First-principles data

## β-trisilicon tetranitride, bismuth substitutional on silicon (BiSi), charge -2, spin 1/2, about Cs symmetry, nucleus: Si with 4 N at 1.67 to 1.77 Å, 2.92 Å from the atom with the most spin, mean of 2 alike
PBEsol on HSE06 geometries results
net spin on the atom (in its Voronoi cell): 0.023 electrons

## m-hafnium(IV) oxide, strontium–titanium complex (SrHf–TiHf), charge -1, spin 1/2, about C1 symmetry, nucleus: Hf with 7 O at 1.98 to 2.31 Å, 2.2 Å from the atom with the most spin
DD-PBE0 on HSE06 geometries results
remark: this charge is never the stable one
net spin on the atom (in its Voronoi cell): -0.013 electrons

## S-modified Cu(111) (4.6 S nm⁻² added to the bare surface), recoil ejection of S from the surface, PKA: outermost S with 3 S–Cu bonds to the surface, direction: outward normal, cell: 0.66 nm², temperature: 0 K
r2SCAN results
mean length of its S-Cu bonds to the surface (before the kick): 2.19 Å
Bader charge of the kicked S (before the kick): -0.55 e
mean Bader charge of the Cu bonded to it (before the kick): 0.13 e

## cubic diamond (carbon), silver on a lattice site (AgC), charge +1, spin 1, about C3v symmetry, nucleus: C with 3 C at 1.48 to 1.51 Å and 1 Ag at 1.89 Å, with the most spin, mean of 3 alike
PBEsol on HSE06 geometries results
isotropic ¹³C hyperfine coupling a: 14.4 MHz
axial ¹³C hyperfine coupling b (A∥ = a + 2b): 20.8 MHz
net spin on the atom (in its Voronoi cell): 0.337 electrons

## TaN (Fm-3m), free-standing 0.44 nm thick (100) film, 2 atomic layers, 300 K, current along [011]
RPBE on rescaled r²SCAN geometries results
remark: not checked against measurements
ballistic conductance per width (Fermi level shifted by -0.2 eV): 9.51 G₀/nm
ballistic conductance per width (Fermi level shifted by -0.1 eV): 9.86 G₀/nm
ballistic conductance per width (Fermi level shifted by +0.1 eV): 10.6 G₀/nm
ballistic conductance per width (Fermi level shifted by +0.2 eV): 10.7 G₀/nm

## zinc-blende Ge0.5Si0.5, sodium substitutional on silicon (NaSi), ordered structure, neutral charge state with 1 unpaired electron, defect concentration 1×10²⁰ cm⁻³
HSE06 (partly with r²SCAN force constants) + T-matrix and Boltzmann transport results
remark: the same calculation in r2SCAN missed its lab check; leaves out scattering by the defect's spin or reorientation; may not be converged in the phonon mesh; the change in the bonds probably reaches beyond the atoms calculated; rough, as its spin state depends on the k-points; the real, disordered material conducts heat much less well; rough, as an atom is too loosely held to be harmonic
reduction of the lattice thermal conductivity at 300 K: 77 %
added thermal resistivity at 300 K: 26 m K/kW

## a-Ga-Zn-O (cation ratio Ga:Zn = 1:1), O atom (bonded to 2 Ga and 2 Zn; 3.91 Å from the defect) at interstitial H (charge +1; as a hydroxyl; nearest metals Zn at 2.4 Å, Zn at 2.4 Å, Zn at 2.6 Å, Ga at 2.7 Å and Zn at 2.7 Å)
r2SCAN results
remark: not checked against measurements; a learned potential made the glass; includes a lasting rearrangement of the glass; without the cell's charged background, about 0.2 eV higher per unit of positive charge; with the core hole its sign may differ
initial-state O 1s binding-energy shift (relative to its element's mean in the defect-free film): 0.17 eV
initial-state O 1s binding-energy shift (relative to the same atom without the defect): -0.05 eV

## single W adatom on the Ta(110) surface whose outermost layer is one-quarter Au
transition-state theory on PBEsol with r²SCAN+rVV10's prefactor results
remark: not checked against measurements; the added element's arrangement is assumed
rate per path of hopping in the easiest direction (25 °C): 1.5e-12 s⁻¹
rate per path of hopping in the easiest direction (100 °C): 1.1e-07 s⁻¹
rate per path of hopping in the easiest direction (250 °C): 0.041 s⁻¹
rate per path of hopping in the easiest direction (400 °C): 50 s⁻¹

## 180° domain wall on (100) in ferroelectric orthorhombic Pca2_1 HfO2 with Mg substituted for Hf at the wall, opposite tetragonal pattern on the two sides of the wall, polar layers matched, in the -2 charge state, at (0, 0, 0) of the non-polar parent cell, 51 Å² wall area per defect
r²SCAN on r²SCAN+rVV10 geometries results
remark: not checked against measurements; uncorrected for its images' field, which can attract the wall
binding energy to the wall (positive if they attract): 0.293 eV
size of its energy difference between the two domains: 0.002 eV

## gas-phase dissociation Te(NH2)(NEt2)⁺ → Te(NH2)⁺ + NEt2
ωB97M-V//ωB97X-D3(BJ) results
remark: not checked against measurements; a ground state's spin is unsure; the ion is at best metastable
dissociation energy at 0 K: 2.86 eV

## gaseous ZnCl(OPh), name: chloro(phenoxo)zinc
G0W0@ωB97X-D3(BJ)//ωB97X-D3(BJ) results
remark: not checked against measurements
binding energy of occupied level 20 (counted from the highest, with levels of like energy grouped): 23.6 eV
binding energy of occupied level 21 (counted from the highest, with levels of like energy grouped): 24.9 eV
binding energy of occupied level 22 (counted from the highest, with levels of like energy grouped): 26.2 eV
binding energy of occupied level 23 (counted from the highest, with levels of like energy grouped): 31.0 eV

## Al substituting for Si at the (114)[1-10] symmetric tilt grain boundary in C11b WSi2, substituting for Si 2.6 Å from the boundary plane, one solute atom per 0.82 nm²
r2SCAN results
remark: not checked against measurements
segregation energy from a substitutional site in bulk WSi2 (negative if bound): 0.05 eV